Calculated properties

[PBEsol] orthorhombic Ag2CuIn in #47: compression modulus = 112 GPa
[PBEsol] tetragonal MnCu in #123: density of states within about 0.4 eV of the Fermi energy = 0.728 states/eV per atom, largest atomic spin magnetic moment = 2.908 μB